First-principles data

Q: What does r2SCAN+D3(BJ) give for TaPt<sub>3</sub>Se<sub>8</sub> (space group C2/m) (at 4 GPa)?
A: The volume is 20.2 Å3/atom.